DFT results

formula & space group & system & method & result & measured \\
\hline
MoWCO & No. 156 & - & PET-OMAD-S (machine-learned potential) & lowest optical phonon at the zone centre (negative if imaginary) 69.03 cm⁻¹ & - \\
Co2PdNiGe4 & No. 6 & biaxially strained by +1.5% in the (001) plane, cell otherwise fixed & PBEsol & mean distance to the nearest neighbour 2.360 Å; shortest distance from Co to its first shell of neighbours 2.286 Å; longest distance from Co to its first shell of neighbours 2.884 Å & - \\
stannic oxide & No. 152 & - & SevenNet-0 (machine-learned potential) & energy of formation -1.37 eV per atom & SnO2 (P42/mnm): formation enthalpy = -580.8 kJ/mol (298 K, combustion calorimetry) \\
HfWN2 & No. 187 & - & PBE & density of states within about 0.2 eV of the Fermi level 0.277 states/eV per atom; mean Fermi velocity 2.644 10⁵ m/s & - \\
CsLuTi2O6 & No. 38 & under an applied pressure of 1.5 GPa & r2SCAN & hole mass (harmonic mean over directions) 1.527 m_e & - \\
MgPbO2 & P4/nmm & - & PBE & mean electron mass 0.32 electron masses & - \\
trigonal elemental selenium & No. 154 & +0.5% (0001) biaxial strain & vdW-DF-cx & energy relative to the unstrained cell 0.133 meV/atom; mean in-plane stress, positive in tension 0.162 GPa & - \\
Ge2BiSb3Te8 & No. 6 & +2% (001) biaxial strain & rev-vdW-DF2 & volume 32.2 Å³ per atom & - \\